Calculated properties

monoclinic Cd2SeTe3Zn2 (C2, monoclinic); r2SCAN+rVV10; D_calc 5.73 g/cm3; energy above the convex hull of competing phases 23 meV/atom; E_coh per atom 2.61 eV/atom
tetragonal BeCd3Se4 (I-42m, tetragonal); r2SCAN; D_calc 5.42 g/cm3; E_coh per atom 2.92 eV/atom
rhombohedral LiN2Nb (R-3m, rhombohedral); r2SCAN; D_calc 5.10 g/cm3; energy above the convex hull of competing phases 42 meV/atom; E_coh per atom 5.50 eV/atom
rhombohedral BaPt (R-3m, rhombohedral); r2SCAN+rVV10; D_calc 7.42 g/cm3; energy above the convex hull of competing phases 154 meV/atom; E_coh per atom 4.87 eV/atom; N(E_F) 0.70 per eV per atom